Crystal	Space group	Method	Result	observed
BiIr3Sn2	P-62m	r2SCAN meta-GGA	ρ_calc 13.99 g/cm^3; energy relative to competing phases 89 meV/atom; E_coh 5.12 eV per atom; electronic density of states at the Fermi level N(EF) 0.25 per eV per atom	-
Cr2O7Y2	I4_1/a	r²SCAN+U	ρ_calc 5.32 g/cm^3; energy relative to competing phases 38 meV/atom	-
F6Na2OW	Cm	r²SCAN+U+rVV10	ρ_calc 4.40 g/cm^3; energy relative to competing phases -1 meV/atom	-
LaAgTi2O6	R32	r2SCAN meta-GGA	ρ_calc 6.22 g/cm^3; energy relative to competing phases 48 meV/atom	-
Ca2Cu2SSi2Y	P6_3/mmc	r2SCAN meta-GGA	ρ_calc 3.92 g/cm^3; energy relative to competing phases 27 meV/atom; E_coh 4.58 eV per atom; electronic density of states at the Fermi level N(EF) 0.27 per eV per atom	-
BaO7P2Pt	Pnna	r²SCAN+rVV10	ρ_calc 5.31 g/cm^3; energy relative to competing phases 59 meV/atom; E_coh 5.53 eV per atom	-
CN2Re3W4	P-6m2	r2SCAN meta-GGA	ρ_calc 18.19 g/cm^3; energy relative to competing phases 40 meV/atom; E_coh 7.37 eV per atom; electronic density of states at the Fermi level N(EF) 0.37 per eV per atom	-
Ti3C2H	P-3m1	r2SCAN meta-GGA	ρ_calc 4.64 g/cm^3; energy relative to competing phases 56 meV/atom; E_coh 6.11 eV per atom; electronic density of states at the Fermi level N(EF) 0.51 per eV per atom	-
Eu2O6PrTa	P2_1/c	HSE06 hybrid DFT	ρ_calc 8.08 g/cm^3; energy relative to competing phases -2 meV/atom	-
B4CoSc	Cmmm	r2SCAN meta-GGA	ρ_calc 4.76 g/cm^3; E_coh 6.21 eV per atom; electronic density of states at the Fermi level N(EF) 0.264 per eV per atom	-
FeSb2 (iron diantimonide)	Pnnm	r2SCAN meta-GGA	ρ_calc 7.84 g/cm^3; energy relative to competing phases 72 meV/atom; E_coh 3.18 eV per atom; electronic density of states at the Fermi level N(EF) 0.20 per eV per atom	density 8.16 g/cm³ (loellingite, 298 K)
As2In4Se9	P31m	r²SCAN+rVV10	ρ_calc 5.89 g/cm^3; energy relative to competing phases 10 meV/atom; E_coh 3.22 eV per atom	-
IMgSbZn	P-3m1	r2SCAN meta-GGA	ρ_calc 4.92 g/cm^3; energy relative to competing phases 26 meV/atom; E_coh 2.31 eV per atom	-
MgSb2	I4_122	r2SCAN meta-GGA	ρ_calc 4.74 g/cm^3; energy relative to competing phases 28 meV/atom; E_coh 2.53 eV per atom	-
BiAs	Fm-3m	r²SCAN+rVV10	ρ_calc 8.90 g/cm^3; energy relative to competing phases 51 meV/atom; E_coh 2.80 eV per atom; electronic density of states at the Fermi level N(EF) 0.04 per eV per atom	-
IScTe	Pmmn	rev-vdW-DF2	ρ_calc 4.99 g/cm^3; energy relative to competing phases 7 meV/atom	-
NNbPd2Zr3	Fd-3m	DFT (PBEsol)	ρ_calc 8.62 g/cm^3; energy relative to competing phases 39 meV/atom; electronic density of states at the Fermi level N(EF) 1.11 per eV per atom	-
BBiO5Si	P3_1	r2SCAN meta-GGA	ρ_calc 6.12 g/cm^3; energy relative to competing phases 38 meV/atom; E_coh 5.77 eV per atom	-
VSbO4 (vanadium antimonate)	I4_1/amd	r²SCAN+rVV10	ρ_calc 4.89 g/cm^3; energy relative to competing phases 115 meV/atom; E_coh 5.18 eV per atom	VSbO4 (P42/mnm): density 5980 kg/m³
AlB12LiMg2Y2	Pmc2_1	r2SCAN meta-GGA	ρ_calc 3.63 g/cm^3; energy relative to competing phases 26 meV/atom; E_coh 5.49 eV per atom; electronic density of states at the Fermi level N(EF) 0.14 per eV per atom	-
GaSbTeZn	Pmc2_1	r2SCAN meta-GGA	ρ_calc 5.51 g/cm^3; energy relative to competing phases 78 meV/atom; E_coh 2.60 eV per atom	-
CaGeSi4	P-3m1	DFT (PBEsol)	ρ_calc 2.98 g/cm^3; energy relative to competing phases 36 meV/atom; electronic density of states at the Fermi level N(EF) 0.11 per eV per atom	-
InSeTeY	R3m	r2SCAN meta-GGA	ρ_calc 5.42 g/cm^3; energy relative to competing phases 65 meV/atom; E_coh 4.16 eV per atom	-
Mo2NbO16Y5	P2/c	DFT (PBEsol)	ρ_calc 5.52 g/cm^3; energy relative to competing phases 27 meV/atom	-